RPBE predicts that Ru at the Σ13 (431)[$\bar{1}$11] STGB in bcc Mo (area per solute atom of 1.01 nm²) (remark: the same calculation in r2SCAN missed its lab check) has a segregation energy at the preferred site with respect to the substitutional position in bulk Mo (negative = exothermic) of -0.81 eV.